Simulation summary

When a (0 1 0) slab of LaNiO3 (C2/c) (d_slab = 10.9 Å) is calculated with HSE, the net magnetic moment μ is 0.20 Bohr magnetons per atom.

We ran LDA on half-Heusler HoNiBi and found that its net magnetic moment μ is 1.29 Bohr magnetons per atom.

We ran r²SCAN on a slab cut parallel to the (0001) plane of NbNi3 (about 13 Å thick, with vanadium in place of the outermost niobium) and found that its net magnetic moment μ is 0.12 Bohr magnetons per atom.

When a (010) film of Mn2GeO4 (about 14 Å thick) is calculated with r²SCAN (remark: not the ground state), the net magnetic moment μ is 1.43 Bohr magnetons per atom.

When a slab cut parallel to the (100) plane of Pd7Ni5 (slab thickness of about 11 Å) is calculated with GGA-PBEsol, the net magnetic moment μ is 0.50 Bohr magnetons per atom.

We ran HSE on VGe2O6 (C2/c) and found that its net magnetic moment μ is 0.11 Bohr magnetons per atom.

When Cu2ZnO4 (Fd-3m) is calculated with MN15-L, the net magnetic moment μ is 0.57 Bohr magnetons per atom.

We ran vdW-DF on HfZr2TiMo2O12 (P1) and found that its net magnetic moment μ is 0.22 Bohr magnetons per atom.

When LaSm3N4 (Pm-3m) is calculated with HSE, the net magnetic moment μ is 1.88 Bohr magnetons per atom.

When a (10-11) slab of CoAs2O6 (P-31m) (d_slab = 9.1 Å) is calculated with GGA-PBEsol (remark: not the ground state), the net magnetic moment μ is 0.33 Bohr magnetons per atom.

When U2Ir2Ga (P4/mbm) is calculated with PBEsol+SOC, the net magnetic moment μ is 0.11 Bohr magnetons per atom.

We ran PBEsol+U on the (11-20) surface of CrN2 (P-6m2) (9.4 Å film) (remark: doubtful) and found that its net magnetic moment μ is 0.33 Bohr magnetons per atom.

We ran LDA on MnPt4Co5 (P4/m) and found that its net magnetic moment μ is 1.20 Bohr magnetons per atom.

We ran GGA-PBEsol on Ni5Hg (Cmmm) (remark: doubtful) and found that its net magnetic moment μ is 0.36 Bohr magnetons per atom.

We ran r²SCAN+SOC on Pt2Ni (I4/mmm) and found that its net magnetic moment μ is 0.54 Bohr magnetons per atom.

When a 2D sheet of MnPdO4 (C2/m) (1-layer-thick film) is calculated with r²SCAN+rVV10 (remark: not the ground state), the net magnetic moment μ is 0.50 Bohr magnetons per atom.

When CrMoRu6Al4 (Amm2) is calculated with GGA-PBEsol, the net magnetic moment μ is 0.11 Bohr magnetons per atom.

We ran LDA+U on a (1 0 0) slab of Gd2Au2Sn (P4/mbm) (d_slab = 3.9 Å) and found that its net magnetic moment μ is 2.94 Bohr magnetons per atom.

When Ti3VN4 (Pm-3m) is calculated with LDA, the net magnetic moment μ is 0.00 Bohr magnetons per atom.

When BaSrCrO4 (P21/m) is calculated with r²SCAN, the net magnetic moment μ is 0.29 Bohr magnetons per atom.

We ran GGA-PBEsol on the (10-11) surface of Ti3In2 (R-3m) (3.9 Å film) and found that its net magnetic moment μ is 0.60 Bohr magnetons per atom.

We ran LDA on HfFe5 (F-43m) and found that its net magnetic moment μ is 1.73 Bohr magnetons per atom.

We ran LDA on CoNi (P-6m2) and found that its net magnetic moment μ is 1.14 Bohr magnetons per atom. Experimentally, Co0.5Ni0.5 (alloy, fcc, Fm-3m) has a saturation moment per atom of 1.173 μB (298 K).

When a (1 1 0) slab of TiCo3Al2 (P4/mmm) (d_slab = 4.1 Å) is calculated with LDA, the net magnetic moment μ is 0.02 Bohr magnetons per atom.